Simulation summary

According to DFT-r2SCAN, monoclinic WO3 (space group P21/c) has a formation energy of -2.3 eV/atom. As measured, WO3 (P21/c) has a formation enthalpy of -840 kJ/mol (yellow, 298 K).

According to DFT-PBEsol, orthorhombic Ti2TaNbO8 (titanium tantalum niobium oxide) (space group Immm) (remark: doubtful) has a formation energy of -2.9 eV/atom.

According to r2SCAN-L, rhombohedral intermetallic Sc4Ir2Pt (space group R-3m) (remark: doubtful: it includes the strain energy of another functional's geometry) has a formation energy of -1.1 eV/atom.

According to DFT-r2SCAN, orthorhombic intermetallic MgHf2In3 (space group Cmmm) has a formation energy of -0.3 eV/atom.

At the MACE-MPA-0 (machine-learned potential) level, monoclinic CaNb2O6 (calcium niobium oxide) (space group C2/m) shows a formation energy of -3.0 eV/atom. Experimentally, CaNb2O6 (Pbcn) has a formation enthalpy of -2675.2 kJ/mol (298 K).

At the r2SCAN+rVV10 level, tetragonal La2Sc4Ge3O2 (space group I4/mmm) shows a formation energy of -1.9 eV/atom.

At the TPSS level, TaGe2 (space group P6222) (remark: doubtful: it includes the strain energy of another functional's geometry) shows a formation energy of -0.3 eV/atom.

According to DFT-r2SCAN, orthorhombic intermetallic Sr2PdAuZn2 (space group Pmc21) has a formation energy of -0.6 eV/atom.

According to DFT-r2SCAN, Mg4Au3In (space group R-3m) has a formation energy of -0.5 eV/atom.

At the PET-OMat-S (machine-learned potential) level, triclinic Mn2FePtNi4Pd4 (space group P1) shows a formation energy of -0.1 eV/atom.

According to DFT-r2SCAN, In3GaP3Sb (space group Amm2) has a formation energy of -0.3 eV/atom.

At the DFT-HSE06 level, BaAg5Zn2 (space group Immm) (remark: doubtful: it includes the strain energy of another functional's geometry) shows a formation energy of -0.1 eV/atom.

According to DFT-r2SCAN, orthorhombic Cu3AsTe4 (space group Pmn21) has a formation energy of -0.1 eV/atom.

According to DFT-PBEsol, cubic In4Sn4Bi3Sb (indium tin bismuth antimonide) (space group P-43m) has a formation energy of 0.1 eV/atom.

At the rev-vdW-DF2 level, trigonal intermetallic Ag2Cu2Al (space group P3m1) (remark: doubtful: it includes the strain energy of another functional's geometry) shows a formation energy of 0.0 eV/atom.

According to SevenNet-l3i5 (machine-learned potential), tetragonal K2NaTiOF5 (space group I4mm) has a formation energy of -3.1 eV/atom.